Computed values

Within rev-vdW-DF2//r²SCAN+rVV10, a rearranged form of amorphous HfO2 with F, after adsorbing 3.3 HF per nm² (1.20 nm² cell) (remark: a rebuilt layer, which a real surface needn't reach; one patch of a glass that a learned potential made) is found to have a change in vacuum level on surface modification, aligned to the potential in the slab interior of -0.44 eV.
silicon (100)-(2×1) with a single hydrogen on each dimer atom, after 1.7 H per nm² are replaced by bromine (surface area of 1.18 nm² per cell) was studied in RPBE//r²SCAN+rVV10 (remark: r2SCAN+rVV10 missed its lab check on level shifts), where its change in vacuum level on surface modification, aligned to the potential in the slab interior equals 0.36 eV.